* hydroxylated α-cristobalite SiO₂(101) (4.9 OH/nm², single silanols), etch step (*O)2TiF2 + HCl(g) → (*O)TiClF2 + *OH (HCl breaking the Ti-O back bond; once the site has reacted with 1 HF; Ti in place of the reacting Si atom; the site also has a dative bond to *OH), 1.63 nm² cell: HSE06-D3(BJ)//r2SCAN+rVV10 (remark: r2SCAN+rVV10 missed its lab check on barriers) activation barrier relative to the adsorbed reactants 0.59 eV, relative TS energy (separated reactants = 0) 0.25 eV, reverse energy barrier ΔE‡ relative to an intermediate 0.35 eV
* (2×1) Si(100) with one fluorine atom chemisorbed on each atom of the surface dimers, etch step (*Si)2(*SiF)SiF + MeOH(g) → (*Si)2(*SiF)Si(OCH3) + HF(g) (MeOH replacing F), 1.18 nm² cell: HSE06-D3(BJ)//r2SCAN+rVV10 with a CCSD(T) cluster correction (remark: r2SCAN+rVV10 missed its lab check on barriers) activation barrier relative to the adsorbed reactants 0.96 eV, relative TS energy (separated reactants = 0) 0.47 eV, activation energy of the reverse reaction starting from the adsorbed products 0.85 eV, overall activation energy (maximum energy rise from any state to any later state, desorption included) 0.96 eV